DFT results

With GGA-PBE, we obtain for Au2Cu in P-3m1, no. 164 a density of states within about 0.2 eV of the Fermi level of 0.292 states/eV per atom and a mean Fermi velocity of 11.31 10⁵ m/s.
Calculations on HfTiVN3(010) in Imm2, no. 44 (6.5 Å thick) with optB88-vdW yield a density of states within about 0.2 eV of the Fermi level of 0.492 states/eV per atom.